compound; space group; system; method; remark; result
HfMoWN3; Imm2; at 7.5 GPa; rev-vdW-DF2; -; DOS near E_F (about ±0.2 eV) 0.507 states/eV per atom
Ir4Cd3Si; I4/mmm; -; WC; -; DOS near E_F (about ±0.2 eV) 0.371 states/eV per atom
ordered BaMg₀.₇₅Zn₀.₂₅; P4/mmm; +1.2% isotropic strain within the (001) plane; DFT-LDA; -; "DOS near E_F (about ±0.2 eV) 0.814 states/eV per atom; energy relative to the unstrained structure 1.066 meV atom⁻¹; mean in-plane stress σ_∥ (positive = tensile) 0.322 GPa"
ScHfAu₄Si₂; Amm2; -; GGA-PBEsol; -; "DOS near E_F (about ±0.2 eV) 0.311 states/eV per atom; G_H 46.86 GPa; Hill-averaged Young's modulus 127.7 GPa; VRH Poisson's ratio 0.362; isotropic aggregate V_P 4.091 km/s; shear sound speed (polycrystalline) 1.902 km/s"
Pt₂Cu₇; P-31m; -; HSE06 hybrid DFT; -; DOS near E_F (about ±0.2 eV) 0.293 states/eV per atom
Ba₂Co₂Rh₂As₃P; C2; under 4.5 GPa pressure; r2SCAN meta-GGA; -; DOS near E_F (about ±0.2 eV) 0.677 states/eV per atom
Co3Al3Si; R-3m; -; HSE06 hybrid DFT; -; "DOS near E_F (about ±0.2 eV) 0.240 states/eV per atom; spin polarization around the Fermi energy 20.50 %; G_H 98.59 GPa; Hill-averaged Young's modulus 248.1 GPa; C11 319.9 GPa; C12 114.8 GPa"
Au₂Cu₃NiIn₂; Amm2; -; HSE06 hybrid DFT; -; DOS near E_F (about ±0.2 eV) 0.282 states/eV per atom
Ag₃CuSn₂; Amm2; -; GGA-PBEsol; -; DOS near E_F (about ±0.2 eV) 0.289 states/eV per atom
RuYF₆; R-3m; -; r2SCAN meta-GGA; -; "DOS near E_F (about ±0.2 eV) 0.684 states/eV per atom; spin polarization around the Fermi energy -100 %"
CoPtNi₂Si₄; Pm; under uniaxial strain of +2% in the [100] direction; r2SCAN meta-GGA; -; "DOS near E_F (about ±0.2 eV) 0.252 states/eV per atom; longitudinal stress in uniaxial tension (+) or compression (−) 3.177 GPa"
Mn4C; Pm-3m; on the lattice of Mn4N; GGA-PBEsol; doubtful; "DOS near E_F (about ±0.2 eV) 0.792 states/eV per atom; spin polarization around the Fermi energy 50.06 %; G_H 182.8 GPa; Hill-averaged Young's modulus 443.9 GPa; C11 601.9 GPa; C12 87.46 GPa"
YFe2GeP; I4mm; +2.4% uniaxial strain along [110], other dimensions held; AM05; -; DOS near E_F (about ±0.2 eV) 0.548 states/eV per atom
HfTa₂Fe₃; P4/mmm; -; mBEEF; -; "DOS near E_F (about ±0.2 eV) 0.609 states/eV per atom; spin polarization around the Fermi energy 58.07 %; maximum site-projected spin moment 1.437 μ_B"
CaCoRh₄P₂; Immm; same cell size and shape as SrCoRh₄P₂; HSE06 hybrid DFT; -; DOS near E_F (about ±0.2 eV) 0.396 states/eV per atom
NbPd₂Au; R-3m; same cell size and shape as VPd₂Au; r2SCAN meta-GGA; -; "DOS near E_F (about ±0.2 eV) 0.650 states/eV per atom; average Fermi velocity 5.916 10⁵ m/s; G_H 61.21 GPa; Hill-averaged Young's modulus 169.7 GPa; C11 336.9 GPa; C12 228.0 GPa"
ScTa₃; Fm-3m; -; r2SCAN meta-GGA; -; "DOS near E_F (about ±0.2 eV) 1.474 states/eV per atom; average Fermi velocity 3.747 10⁵ m/s"
Ag₃In₂; C2/m; -; r2SCAN meta-GGA; -; DOS near E_F (about ±0.2 eV) 0.262 states/eV per atom
iron diboride (FeB₂); R-3m; -; rMS-RPBEl; -; DOS near E_F (about ±0.2 eV) 0.573 states/eV per atom
PdAuAgIn; F-43m; -; GGA-PBEsol; -; "DOS near E_F (about ±0.2 eV) 0.322 states/eV per atom; average Fermi velocity 11.57 10⁵ m/s"
Pu4As3P; Pm-3m; -; HISS; doubtful: the cells may be in different spin or electronic states, so their differences needn't come from the stated change; "DOS near E_F (about ±0.2 eV) 0.837 states/eV per atom; spin polarization around the Fermi energy 94.53 %; maximum site-projected spin moment 4.940 μ_B"
A15 triniobium germanide; Pm-3n; -1% isotropic strain within the (111) plane; WC; doubtful: the cells may differ in a second way, such as a distortion that only some of them made, so their differences needn't come from the stated change; DOS near E_F (about ±0.2 eV) 1.308 states/eV per atom
Hf₂IrPtCu₂Al₂; P-4m2; -; HSE06 hybrid DFT; -; DOS near E_F (about ±0.2 eV) 0.378 states/eV per atom
Pt₆AgAu; P4/mmm; +3% equibiaxial strain in (001), other strain components zero; GGA-PBEsol; -; "DOS near E_F (about ±0.2 eV) 1.002 states/eV per atom; mean in-plane stress σ_∥ (positive = tensile) 12.88 GPa"